Simulation summary

reaction MoH2Cp2* → MoH2(cyclo[CCHCHCHCH])(Cp)* + H* on Mo(321) precovered with 10.8 H per nm², 1.67 nm² cell / harmonic transition-state theory on RPBE//rev-vdW-DF2 (remark: an adsorbate's ring lies on the surface, and has nearly left its metal; may be too fast, as any rise to the separated fragments isn't counted) / log10(kf/s⁻¹) at 200 °C: 8.7 / log10(kf/s⁻¹) at 300 °C: 9.4 / log10(kf/s⁻¹) at 400 °C: 9.8
reaction CC(O)CCHO* + O* → CC(O)CCO* + OH* on the Ir(100) surface / harmonic transition-state theory on optB88-vdW//rev-vdW-DF2 (remark: the same calculation in rev-vdW-DF2 missed its lab check on barriers; a much lower path may exist) / log10(kf/s⁻¹) at 200 °C, per site at unit coverages: 0.0 / log10(kf/s⁻¹) at 300 °C, per site at unit coverages: 2.5 / log10(kf/s⁻¹) at 400 °C, per site at unit coverages: 4.2 / log10(k_rev/s⁻¹) at 300 °C, per site at unit coverages: 2.5
reaction Al(Me-amd)Cl* → AlCl* + Me-amd* on Al/Cu-terminated η2-CuAl(001) (axes b < c < a), Me-amd: N,N'-dimethylacetamidinate / harmonic transition-state theory on rev-vdW-DF2 (remark: this method missed its lab check on barriers; the saddle has no imaginary mode on a rigid slab) / log10(kf/s⁻¹) at 200 °C: 3.1 / log10(kf/s⁻¹) at 300 °C: 5.0 / log10(kf/s⁻¹) at 400 °C: 6.3 / log10(k_rev/s⁻¹) at 300 °C, per site at unit coverages: 8.0
Hf(NH3)I4* → Hf(NH2)I4* + H* on Hf/N-terminated HfN(100) / harmonic transition-state theory on r²SCAN+rVV10//rev-vdW-DF2 (remark: the same calculation in rev-vdW-DF2 missed its lab check on barriers; a much lower path may exist) / log10(kf/s⁻¹) at 200 °C: -5.5 / log10(kf/s⁻¹) at 300 °C: -2.4 / log10(kf/s⁻¹) at 400 °C: -0.3 / log10(k_rev/s⁻¹) at 300 °C, per site at unit coverages: -9.2
reaction Sc(Me-amd)3* → Sc(Me-amd)2* + Me-amd* on Al/Sc-terminated Al3Sc(111) precovered with 6.9 H per nm², 2.03 nm² cell, Me-amd: N,N'-dimethylacetamidinate / harmonic transition-state theory on rev-vdW-DF2 (remark: this method missed its lab check on clean surfaces' barriers; the layer rearranges into a higher form than its reference, and a lower one may exist; the search may have missed a lower arrangement of the layer; may be too fast, as any rise to the separated fragments isn't counted) / log10(kf/s⁻¹) at 200 °C: 9.5 / log10(kf/s⁻¹) at 300 °C: 10.1 / log10(kf/s⁻¹) at 400 °C: 10.5 / log10 of the unblocked reaction probability per gas-surface encounter at 300 °C (no blocking by the layer): 0.0
the reaction CCHCCCHCHCC* → CCCHCHCC* + CHC* on Rh(100) / harmonic transition-state theory on optB88-vdW//rev-vdW-DF2 (remark: the same calculation in rev-vdW-DF2 missed its lab check on barriers; the barrier may be too low, as DFT didn't follow the whole path) / log10(kf/s⁻¹) at 200 °C: 2.3 / log10(kf/s⁻¹) at 300 °C: 4.3 / log10(kf/s⁻¹) at 400 °C: 5.7 / log10(k_rev/s⁻¹) at 300 °C, per site at unit coverages: 0.6
surface reaction Ru(dmpd)2* -> Ru(CH3C(CH)CHC(CH2)CH3)(dmpd)* + H* over the (10-15) facet of Ru precovered with 5.9 NH per nm², 1.69 nm² cell, dmpd: 2,4-dimethylpentadienyl / harmonic transition-state theory on RPBE//rev-vdW-DF2 (remark: the layer rearranges into a higher form than its reference, and a lower one may exist; the search may have missed a lower arrangement of the layer; may be too fast, as any rise to the separated fragments isn't counted; the reactant is unbound in this method, so this means little) / log10(kf/s⁻¹) at 200 °C: 10.0 / log10(kf/s⁻¹) at 300 °C: 10.5 / log10(kf/s⁻¹) at 400 °C: 10.8
reaction Al(acac)I2* → Al(acac)I* + I* on Al-terminated Ni2Al3(10-11), acac: acetylacetonate / harmonic transition-state theory on r²SCAN+rVV10//rev-vdW-DF2 (remark: the same calculation in rev-vdW-DF2 missed its lab check on barriers; no saddle, as the path falls straight to the products) / log10(kf/s⁻¹) at 200 °C: 11.8 / log10(kf/s⁻¹) at 300 °C: 11.9 / log10(kf/s⁻¹) at 400 °C: 12.0 / log10(k_rev/s⁻¹) at 300 °C, per site at unit coverages: 6.4 / log10 of the reaction probability per incident gas molecule at 300 °C: 0.0